Computed values

Calculations on H2 adsorbed on a full inhibitor layer of aniline (bound by aniline + OH* → C6H6N* + H2O; 4.2 per nm²) on amorphous HfO₂ with 6.7 OH/nm² (slab cell with a surface area of 1.19 nm²) with r2SCAN+rVV10 (remark: this method missed its lab check on layers' densities and losses; one patch of a glass that a learned potential made) yield a molecular adsorption energy (negative if bound) of -0.07 eV.

With optB88-vdW//r2SCAN+rVV10, we obtain for Mo(CO)6 adsorbed on a full inhibitor layer of hexafluoroacetylacetone (enol) (bound by Hhfac → C5HO2F6* + ½ H2; 2.0 per nm²), less one molecule per cell, on bare (110) face of tungsten (slab cell with a surface area of 1.48 nm²) (remark: not checked against measurements) a molecular adsorption energy (negative if bound) of -3.33 eV.

With HSE06-D3(BJ)//r2SCAN+rVV10, we obtain for Mo(CO)6 adsorbed on a full inhibitor layer of methanethiol (bound by MeSH + OH* → CH3S* + H2O; 4.5 per nm²), less one molecule per cell, on amorphous Al₂O₃ with 7.2 OH/nm² (slab cell with a surface area of 1.11 nm²) (remark: not checked against measurements; includes a rearrangement of the surface; one patch of a glass that a learned potential made; the slab has a lower form) a molecular adsorption energy (negative if bound) of -0.84 eV.

Calculations on trimethylaluminium adsorbed on a full inhibitor layer of acetic acid (bound by AcOH → C2H3O2* + ½ H2; 6.7 per nm²) on bare (111) face of copper (slab cell with a surface area of 1.48 nm²) with rev-vdW-DF2//r2SCAN+rVV10 (remark: not checked against measurements) yield a molecular adsorption energy (negative if bound) of -0.33 eV.

With ωB97M-V//r2SCAN+rVV10, we obtain for MoO2Cl2 adsorbed on a full inhibitor layer of HCOOH (bound by HCOOH + OH* → CHO2* + H2O; 4.1 per nm²), less one molecule per cell, on amorphous SiO₂ with 4.1 OH/nm² (slab cell with a surface area of 1.45 nm²) (remark: not checked against measurements; one patch of a glass that a learned potential made; the slab has a lower form) a molecular adsorption energy (negative if bound) of -1.06 eV.

Calculations on RuO4 adsorbed on a full inhibitor layer of pyridine (bound by pyridine → C5H4N* + ½ H2; 4.5 per nm²) on bare TiN(100) (1.78 nm² cell) with r2SCAN+rVV10 (remark: not checked against measurements; its electronic state is in doubt; the adsorbed precursor is ionized, so this holds only at about one per cell) yield a molecular adsorption energy (negative if bound) of -1.81 eV.

Calculations on HfCl4 adsorbed on a full inhibitor layer of butanal (bound by butanal + H* → C4H9O*; 3.0 per nm²) on hydroxylated m-ZrO₂(1̄11) with 4.5 bridging OH/nm² (slab cell with a surface area of 1.33 nm²) with r2SCAN+rVV10 (remark: not checked against measurements) yield a molecular adsorption energy (negative if bound) of -1.56 eV.

Calculations on tricarbonyl(1,3-cyclohexadiene)ruthenium adsorbed on a full inhibitor layer of acetylacetone (enol) (bound by Hacac → C5H7O2* + ½ H2; 2.5 per nm²), less one molecule per cell, on bare (0001) face of ruthenium (slab cell with a surface area of 1.57 nm²) with r2SCAN+rVV10 (remark: not checked against measurements) yield a molecular adsorption energy (negative if bound) of -3.20 eV.